PBEsol ΔSCF on r2SCAN geometries run on m-hafnium oxide, Ba_Hf–Fᵢ pair, charge -1, on the O site with 3 Hf at 2.04 to 2.14 Å, atom: F with 3 Hf at 2.15 to 2.67 Å, 6 O at 2.26 to 2.75 Å and 1 Ba at 2.42 Å, part of the defect (remark: such values missed their lab check, which had only other elements) finished: F 1s binding energy minus that of fluorine substituting for oxygen in charge state +1 = -1.14 eV